Simulation summary

[transition-state theory on ωB97M(2)//PBE0-D3(BJ)] gas-phase reaction Fe(dmap)3 + H2O → Fe(OH)(dmap)2 + Hdmap, dmap: 1-dimethylamino-2-propoxo (remark: not checked against measurements; the saddle lies below the separated products; the reactants first form a complex; the barrier from the reactants' complex may be much higher): decadic logarithm of the rate per molecule (s⁻¹) at T = 200 °C with 100 Pa of the co-reactant = 1.1, decadic logarithm of the rate per molecule (s⁻¹) at T = 300 °C with 100 Pa of the co-reactant = 1.1, decadic logarithm of the rate per molecule (s⁻¹) at T = 400 °C with 100 Pa of the co-reactant = 1.2
[transition-state theory on ωB97M(2)//PBE0-D3(BJ)] gas-phase reaction LaI3 + H2O → LaI2(OH) + HI (remark: not checked against measurements; the saddle lies below the separated products; the reactants first form a complex; the barrier from the reactants' complex may be much higher): decadic logarithm of the rate per molecule (s⁻¹) at T = 200 °C with 100 Pa of the co-reactant = 4.0, decadic logarithm of the rate per molecule (s⁻¹) at T = 300 °C with 100 Pa of the co-reactant = 4.2, decadic logarithm of the rate per molecule (s⁻¹) at T = 400 °C with 100 Pa of the co-reactant = 4.2
[transition-state theory on r²SCAN-D4//ωB97M-V] gas-phase reaction RhF3 + NH3 → RhF2(NH2) + HF (remark: not checked against measurements; the saddle lies below the separated products; a ground state's spin is unsure; the reactants first form a complex; the barrier from the reactants' complex may be much higher): decadic logarithm of the rate per molecule (s⁻¹) at T = 400 °C with 100 Pa of the co-reactant = 6.7
[transition-state theory on ωB97M-V//PBE0-D3(BJ)] gas-phase reaction SiMe3(NC4H8) + NH3 → SiMe2(NH2)(NC4H8) + CH4, NC4H8: pyrrolidino (remark: not checked against measurements; the barrier from the reactants' complex may be much higher): decadic logarithm of the rate per molecule (s⁻¹) at T = 200 °C with 100 Pa of the co-reactant = -21.1, decadic logarithm of the rate per molecule (s⁻¹) at T = 300 °C with 100 Pa of the co-reactant = -17.0, decadic logarithm of the rate per molecule (s⁻¹) at T = 400 °C with 100 Pa of the co-reactant = -14.2